Simulation summary

| crystal | symmetry | case | method | remark | result |
|---|---|---|---|---|---|
| Li$_3$FeN$_2$ | Ibam | - | PET-OMat-S (machine-learned potential) | without LO-TO splitting | ω$_{max}$(Γ) 647 cm⁻¹ |
| TaWAs$_2$ | Pmm2 | -0.5% uniaxial strain along [001] | PBEsol | - | longest Ta–neighbour distance in the first coordination sphere 2.583 Å; average strain perpendicular to the loading direction 0.135 % |
| CrPI | P-6m2 | - | rev-vdW-DF2 | - | magnetic moment 0.81 μ_B/atom |
| Ni8GeSi7 | Pm | +2.4% uniaxial strain along [001] | PBE | doubtful | strain energy 3.658 meV/atom |